First-principles data

| Crystal | Space group | Functional | Remark | Mixing enthalpy with respect to Amm2 YRhC$_2$ and Amm2 LaRhC$_2$ [meV per atom] |
|---|---|---|---|---|
| monoclinic Rh$_3$Y$_2$LaC$_6$ | No. 5 | SG4 | doubtful: it includes the strain energy of another functional's geometry | 16.39 |
| La2YRh3C6 | C2 | SG4 | doubtful: it includes the strain energy of another functional's geometry | 14.72 |